Compound & Space group & System & measured & Functional & Remark & Result \\
\hline
Br₄GePb & C2/m & - & - & PBE & - & ΔH_f -0.73 eV/atom \\
ordered GaSb₀.₇₅P₀.₂₅ & P4̄3m & - & - & PBEsol & without LO-TO splitting & highest Γ-point phonon frequency 306 cm-1 \\
MnFe3PdNi3 & P4mm & -0.5% uniaxial strain along [110] & - & PBE & - & density of electronic states g(E) within roughly 0.2 eV on either side of the Fermi level 0.755 states/eV per atom; spin polarisation near the Fermi level -51.91 %; max. atomic spin moment m_s 3.470 μ_B; energy relative to the unstrained structure 0.128 meV per atom; uniaxial stress σ (positive in tension) -0.596 GPa \\
GeSe & - & two-dimensional crystal & - & HSE06 & - & calculated band gap 1.54 eV \\
Ba₂H₃NO₆ & P6̄2m & -1% uniaxial strain along [0001] & - & PBEsol & without LO-TO splitting & highest Γ-point phonon frequency 3666 cm-1 \\
BN & - & two-dimensional crystal, +1% biaxial strain in its plane & - & PET-OMat-S (machine-learned potential) & - & energy relative to the unstrained structure 5.778 meV per atom; avg. in-plane σ_2D (tension > 0) 3.301 N/m \\
TiPdZn2 & P4/mmm & +0.8% biaxial strain in the (100) plane & - & PBEsol & - & calculated band gap 0.00 eV \\
InLiO & P4/mmm & - & - & AM05 & - & atomic volume 13.3 Å³ per atom \\
CuAu-ordered AlInAs2 & P-4m2 & - & - & PBEsol & - & unit-cell edge length a 4.158 angstrom; length of lattice vector c 5.874 angstrom; mass per unit volume 4.769 g/cm³; average nearest-neighbor distance 2.512 angstrom; shortest As–neighbor distance in the first coordination shell 2.477 angstrom; distance from As to its farthest first-shell neighbor 2.617 angstrom \\
Sr3HfTiO7 & I4mm & +1% biaxial strain in the (110) plane & - & r2SCAN & - & harmonic mean of the directional hole effective masses 1.457 mₑ; energy relative to the unstrained structure 2.286 meV per atom; mean in-plane stress (negative in compression) 2.808 GPa \\
AsCd₂I & - & two-dimensional crystal & - & PBE & - & ΔH_f -0.30 eV/atom \\
ordered In₀.₅GaAl₀.₅O₃ & R3 & - & - & PBE+D4 & - & calculated smallest direct gap 2.548 eV \\
As₂Cl₁₂Cs₄Mg & R3̄m & - & - & PBEsol & - & mass per unit volume 3.434 g/cm³; average nearest-neighbor distance 2.649 angstrom; unit-cell edge length a 7.303 angstrom; length of lattice vector c 35.53 angstrom; ⟨d⟩ from the Mg site to its 6 NNs 2.501 angstrom \\
MoRu₂Ti & P4/mmm & - & - & PBEsol & - & ΔH_f -0.27 eV/atom \\
MoSe₄Sn & - & two-dimensional crystal & - & r2SCAN & - & density of electronic states g(E) within roughly 0.2 eV on either side of the Fermi level 0.568 states/eV per atom \\
O₆Si₂Ti & C2 & -1.5% biaxial strain in the (001) plane & - & HSEsol & - & calculated band gap 5.97 eV \\
MoN₂Ti & P6₃/mmc & -2% biaxial strain in the (0001) plane & - & PBE & - & atomic volume 9.6 Å³ per atom \\
Al₃N₄Ti & P4̄3m & - & - & PET-MAD-S 1.6 (machine-learned potential) & - & lowest optical phonon frequency at Γ (imaginary shown as negative) 308.7 cm-1 \\
LaRu₃Si₂ & P6/mmm & started as P6/mmm & LaRu3Si2 (phase not stated): band gap = 0 eV (a metal, no gap) & PBE & - & calculated band gap 0.00 eV \\
Hf₂Si & I4/mcm & - & - & TPSS & - & density of electronic states g(E) within roughly 0.2 eV on either side of the Fermi level 0.397 states/eV per atom \\
LaLuO₆Sc₂ & R32 & - & - & PBEsol & - & harmonic mean of the directional hole effective masses 0.805 mₑ \\
ordered W₀.₇₅Mo₀.₂₅SSe & Pm & +1.5% uniaxial strain along [010] & - & PBE+D3(BJ) & - & unit-cell edge length a 5.547 angstrom; unit cell dimension b 3.264 angstrom; length of lattice vector c 12.47 angstrom; mass per unit volume 8.031 g/cm³; average nearest-neighbor distance 2.444 angstrom; shortest Se–neighbor distance in the first coordination shell 2.519 angstrom \\
Sr2TiNbSe6 & P4/mmm & - & - & LDA & doubtful & density of electronic states g(E) within roughly 0.2 eV on either side of the Fermi level 0.408 states/eV per atom \\
C₃Pt₂Si₃Sn₂ & P3m1 & - & - & rVV10 & - & density of electronic states g(E) within roughly 0.2 eV on either side of the Fermi level 0.286 states/eV per atom \\
AlBNP & P3m1 & - & - & r2SCAN & - & mass per unit volume 3.001 g/cm³; average nearest-neighbor distance 1.772 angstrom; unit-cell edge length a 3.157 angstrom; length of lattice vector c 5.305 angstrom; ⟨d⟩ from the P site to its 3 NNs 1.973 angstrom \\
As₂GaIn₂N & Imm2 & - & - & PET-OMat-S (machine-learned potential) & - & atomic volume 22.4 Å³ per atom \\
LiAg2Sb & Fm-3m & - & - & PBE+D3 & - & atomic volume 18.7 Å³ per atom \\
HfNb & P21/m & - & - & PET-OMat-S (machine-learned potential) & - & bulk modulus B_0 117 GPa \\
Al₃As₂Sb & P3m1 & +1.5% uniaxial strain along [0001], other dimensions held & - & r2SCAN+D3(BJ) & - & energy relative to the unstrained structure 2.416 meV per atom; uniaxial stress σ (positive in tension) 2.072 GPa \\
ordered MnHg₀.₅Cd₀.₅ & Fm3̄m & - & - & PBEsol & - & density of electronic states g(E) within roughly 0.2 eV on either side of the Fermi level 0.566 states/eV per atom; average v_F 4.152 10⁵ m/s; max. atomic spin moment m_s 3.684 μ_B \\
SSe₃Sn₆Te₂ & C2/m & - & - & r2SCAN & - & unit-cell edge length a 18.85 angstrom; unit cell dimension b 4.319 angstrom; length of lattice vector c 8.641 angstrom; mass per unit volume 6.005 g/cm³; average nearest-neighbor distance 2.991 angstrom; lattice angle β of the conventional cell 103.6 degrees \\
Si3C2Ge & P3m1 & at 20 GPa & - & PBE & - & density of electronic states g(E) within roughly 0.4 eV on either side of the Fermi level 0.161 states/eV per atom \\